## Li₂HfPt₂Au intermetallic (P4/mmm), (001) face
DFT-r2SCAN results
surface energy γ: 1.20 J/m^2

## Rb₂BrCl₅ (R-3m), (01-18) face
r2SCAN+rVV10 results
surface energy γ: 0.23 J/m^2

## InGeS (P3m1), (10-15) face
r2SCAN+rVV10 results
remark: perhaps lowered by a distortion
surface energy γ: 0.57 J/m^2

## praseodymium osmium boride PrOs₄B₄ (P4₂/n), (100) face
DFT-r2SCAN results
surface energy γ: 2.46 J/m^2

## Hf₂IrAl₃ intermetallic (Ama2), (101) face
DFT-r2SCAN results
surface energy γ: 2.13 J/m^2

## Ca₃Mg₅Zn₁₀ intermetallic (Cc), (131) face
DFT-r2SCAN results
surface energy γ: 0.95 J/m^2

## HgCd₃Sb₃As₂P₃ (P1), (010) face
DFT-r2SCAN results
surface energy γ: 0.49 J/m^2

## double perovskite Sr₂AlNbO₆, (210) face
DFT-r2SCAN results
surface energy γ: 1.50 J/m^2

## bismuth tantalum oxide BiTaO₄ (Pnna), (001) face
DFT-r2SCAN results
surface energy γ: 0.94 J/m^2

## magnesium molybdenum oxide Mg₃MoO₆ (R3), (0001) face
DFT-r2SCAN results
surface energy γ: 0.97 J/m^2

## AgCd₃ intermetallic (P-6m2), (10-11) face
DFT-r2SCAN results
surface energy γ: 0.64 J/m^2

## tantalum tungsten silicide TaW₂Si₆ (I4/mmm), (112) face
DFT-r2SCAN results
surface energy γ: 2.54 J/m^2

## scandium magnesium iridium antimonide Sc₂MgIr₂Sb₂ (R-3m), (10-17) face
DFT-r2SCAN results
surface energy γ: 0.98 J/m^2

## Zn2SnSiN4 (I-4), (110) surface
DFT-r2SCAN results
surface energy γ: 1.96 J/m^2

## NaY₂Hf₄C₂N₅ (R-3m), (0001) face
DFT-PBEsol results
remark: may be polar
surface energy γ: 1.67 J/m^2

## HfTiNb4O8N4 (C2/m), (110) surface
DFT-r2SCAN results
surface energy γ: 0.92 J/m^2

## La₃Ge₄Si₂N₁₁ (P4bm), (101) face
DFT-r2SCAN results
remark: may be polar
surface energy γ: 1.80 J/m^2

## Si₁₃As₉ (P2/m), (102) face
DFT-r2SCAN results
remark: may be polar
surface energy γ: 0.32 J/m^2

## GaGe₂Si₂As (P2₁2₁2₁), (112) face
DFT-r2SCAN results
remark: may be polar
surface energy γ: 1.01 J/m^2

## LiBe2BO4 (Pmn21), (010) surface
DFT-r2SCAN results
surface energy γ: 1.02 J/m^2

## half-Heusler ZrPtSn, (100) face
DFT-r2SCAN results
surface energy γ: 1.94 J/m^2

## lead indium oxide PbIn₈O₈ (Fm-3m), (110) face
DFT-PBEsol results
surface energy γ: 0.43 J/m^2

## CaIn3N4 (P-43m), (221) surface
r2SCAN+rVV10 results
surface energy γ: 1.16 J/m^2

## Ba3PbSe4 (Pm-3m), (310) surface
r2SCAN+rVV10 results
surface energy γ: 0.51 J/m^2

## In₄Ga₃Al intermetallic (I4/mmm), (301) face
r2SCAN+rVV10 results
surface energy γ: 0.53 J/m^2

## Cu4B4TeSe7 (P2), (011) surface
DFT-r2SCAN results
surface energy γ: 0.27 J/m^2

## copper platinum oxide CuPt₃O₄ (Pmna), (011) face
r2SCAN+rVV10 results
remark: may be polar
surface energy γ: 1.72 J/m^2

## ScGaTi4Nb2O16 (P2), (010) surface
DFT-r2SCAN results
surface energy γ: 1.14 J/m^2

## radium niobium oxide RaNbO₃ (Pm-3m), (211) face
DFT-r2SCAN results
surface energy γ: 1.30 J/m^2

## yttrium zirconium ruthenium nitride Y₄ZrRu₂N (C2/c), (110) face
DFT-r2SCAN results
surface energy γ: 1.35 J/m^2

## PdPt7S8 (P-4), (101) surface
DFT-r2SCAN results
surface energy γ: 1.10 J/m^2

## tantalum vanadium nitride TaVN (P4/nmm), (001) face
DFT-r2SCAN results
surface energy γ: 1.20 J/m^2